r²SCAN on r²SCAN+rVV10 geometries predicts that a C atom (in C4H10AlO; bonded to 3 H and C; C-C 1.51 Å) of reacted AlMe2(OiPr) (split into C4H10AlO (on Ir and O) and CH3 (on O)) on (2×2) phase of fcc-site O on Ir(111) at 1/4 ML coverage (coverage 0.98 per nm²) (remark: other products may be lower) has a Bader charge of C (ground state) of -0.01 e, a Bader charge of C (with the core hole, counting its charge) of -1.10 e and an adsorbate's gain of Bader electrons with the core hole (which overstates the charge transfer) of 0.38.
r²SCAN on r²SCAN+rVV10 geometries gives a C atom (in C2H5O2; bonded to H, 2 O and C) of reacted acetic acid (turned into C2H5O2 (with H from the slab, on Si)) on Si(110) slab with every first-layer Si singly terminated by H (coverage 0.80 per nm²) (remark: other products may be lower) a Bader charge of C (ground state) of 1.04 e, a Bader charge of C (with the core hole, counting its charge) of -0.06 e and an adsorbate's gain of Bader electrons with the core hole (which overstates the charge transfer) of 0.17.
r²SCAN on r²SCAN+rVV10 geometries gives a C atom (in C3H5O2; bonded to 2 H and 2 C) of reacted EtCOOH (split into C3H5O2 (on Si) and H (on O)) on amorphous SiO2 after drying, with 1.4 free OH/nm² and exposed, strained Si centers (coverage 0.69 per nm²) (remark: one small patch, and a learned potential made the glass; the surface is metastable, as it has a lower form; other products may be lower) a Bader charge of C (ground state) of 0.02 e, a Bader charge of C (with the core hole, counting its charge) of -1.08 e and an adsorbate's gain of Bader electrons with the core hole (which overstates the charge transfer) of 0.07.
r²SCAN gives one additional C atom incorporated in an amorphous TiSi matrix (in one cell, at the most stable site, with nearby atoms Si 1.88, Ti 2.10, Ti 2.12, Ti 2.12, Ti 2.15, Ti 2.17 Å away) (remark: a learned potential made the glass) a Bader charge of C of -2.23 e, a rough partial volume of C of 3.5 Å³ and a largest displacement of a host atom (one of Ti) of 0.28 Å.
r²SCAN on r²SCAN+rVV10 geometries predicts that a C atom (bonded to 3 H and C) of intact adsorbed EtI on Ru(0001), with a quarter layer of O in hcp hollows (2×2) (coverage 0.99 per nm²) has a Bader charge of C (ground state) of 0.10 e, a Bader charge of C (with the core hole, counting its charge) of -1.11 e and an adsorbate's gain of Bader electrons with the core hole (which overstates the charge transfer) of 0.43.
r²SCAN on r²SCAN+rVV10 geometries predicts that a C atom (bonded to O and W; one of 5 alike) of intact adsorbed W(CO)6 on hydroxylated monoclinic HfO2(-111), with 2.3 terminal OH and 2.3 bridging OH per nm² (coverage 0.76 per nm²) (remark: a bond of the surface opens) has a Bader charge of C (ground state) of 0.75 e, a Bader charge of C (with the core hole, counting its charge) of 0.17 e, an adsorbate's gain of Bader electrons with the core hole (which overstates the charge transfer) of 0.18 and a range of the initial-state C 1s shifts over the like atoms (highest less lowest) of 0.52 eV.
r²SCAN on r²SCAN+rVV10 geometries gives a C atom (in C5H5Mg; bonded to H, 2 C and Mg; one of 5 alike) of reacted MgCp2 (split into C5H5Mg (on Cu) and C5H5 (on Cu)) on bare Cu(111) (coverage 1.14 per nm²) (remark: other products may be lower; a charge-transfer final state, so the main line may lie higher) a Bader charge of C (with the core hole, counting its charge) of -1.29 e and an adsorbate's gain of Bader electrons with the core hole (which overstates the charge transfer) of 0.60.
r²SCAN on r²SCAN+rVV10 geometries predicts that a C atom (bonded to 3 H and O) of intact adsorbed SiMe3(OMe) on p(2×1)-O/Mo(110) (0.5 ML, threefold hollow) (coverage 0.89 per nm²) (remark: at best metastable, as a reacted form is lower) has a Bader charge of C (ground state) of 0.41 e, a Bader charge of C (with the core hole, counting its charge) of -0.63 e and an adsorbate's gain of Bader electrons with the core hole (which overstates the charge transfer) of 0.35.
r²SCAN on r²SCAN+rVV10 geometries predicts that a C atom (bonded to 3 H and C; one of 3 alike) of intact adsorbed InEt3 on hydroxylated (0001) surface of α-Al2O3 with a bridging OH density of 15.3 nm⁻² (coverage 0.73 per nm²) has a Bader charge of C (ground state) of 0.03 e, a Bader charge of C (with the core hole, counting its charge) of -1.07 e, an adsorbate's gain of Bader electrons with the core hole (which overstates the charge transfer) of 0.08 and a range of the initial-state C 1s shifts over the like atoms (highest less lowest) of 0.11 eV.
r²SCAN gives interstitial C next to interstitial C in 4H-SiC [P63mc] (4H polytype, charge 0, on the C site with 4 Si at 1.88 to 1.90 Å) a Bader charge of C (mean over 2 atoms 2.7 Å from the defect's centre) of -2.73 e, a Bader charge of C (mean over 2 atoms 3.0 Å from the defect's centre) of -2.78 e, a Bader charge of Si (mean over 2 atoms 3.1 Å from the defect's centre) of 2.75 e, a Bader charge of Si (one atom 3.5 Å from the defect's centre) of 2.73 e and a Bader charge of C (one atom 3.7 Å from the defect's centre) of -2.75 e.
r²SCAN on r²SCAN+rVV10 geometries predicts that a C atom (in CH3Si; bonded to 3 H and Si) of reacted SiMeCl3 (split into CH3Si (on Al and Ru) and 3 × Cl (on Al and Ru)) on clean RuAl(110) slab (coverage 1.00 per nm²) (remark: other products may be lower) has a Bader charge of C (ground state) of -0.74 e, a Bader charge of C (with the core hole, counting its charge) of -1.40 e and an adsorbate's gain of Bader electrons with the core hole (which overstates the charge transfer) of 0.96.
r²SCAN on r²SCAN+rVV10 geometries gives a C atom (bonded to 2 N, and to Ti of the surface) of intact adsorbed 1,3-dimethylimidazol-2-ylidene on clean TiN(100) slab (coverage 0.86 per nm²) a Bader charge of C (ground state) of 0.74 e.